When the 121Sb Mössbauer spectrum of PdCo<sub>3</sub>Sb<sub>12</sub> (R-3) is calculated with r2SCAN, the mean IS (vs. InSb) is -0.93 mm/s.

When the 121Sb Mössbauer spectrum of InIr<sub>4</sub>La<sub>2</sub>Sb<sub>3</sub> (P-4m2) is calculated with r2SCAN, the mean IS (vs. InSb) is 2.52 mm/s.

We ran r2SCAN+rVV10 on the 121Sb Mössbauer spectrum of AgBa<sub>2</sub>Sb<sub>2</sub> (C2/m) and found that its mean IS (vs. InSb) is 0.92 mm/s.

We ran r2SCAN on the 121Sb Mössbauer spectrum of RhCoZr<sub>2</sub>Sb<sub>2</sub> (Pm) and found that its mean IS (vs. InSb) is 2.65 mm/s.

We ran r2SCAN+rVV10 on the 121Sb Mössbauer spectrum of Ba<sub>4</sub>Sb<sub>2</sub>SiS<sub>11</sub> (Cmc2<sub>1</sub>) and found that its mean IS (vs. InSb) is -4.46 mm/s.

When the 121Sb Mössbauer spectrum of NiLa<sub>2</sub>Sb<sub>2</sub> (P6<sub>3</sub>/mmc) is calculated with r2SCAN+rVV10, the mean IS (vs. InSb) is 1.55 mm/s.

We ran r2SCAN on the 121Sb Mössbauer spectrum of InNi<sub>4</sub>Sr<sub>2</sub>Sb<sub>3</sub> (P-4m2) and found that its mean IS (vs. InSb) is 1.71 mm/s.

When the 121Sb Mössbauer spectrum of CaY4Sb5 (Immm) is calculated with r2SCAN+rVV10, the mean IS (vs. InSb) is 1.19 mm/s.

We ran r2SCAN+rVV10 on the 121Sb Mössbauer spectrum of AlInSb<sub>2</sub> (R3m) and found that its mean IS (vs. InSb) is 0.96 mm/s.

When the 121Sb Mössbauer spectrum of Rh<sub>4</sub>ScLa<sub>2</sub>Sb<sub>3</sub> (P-4m2) is calculated with r2SCAN, the mean IS (vs. InSb) is 2.36 mm/s.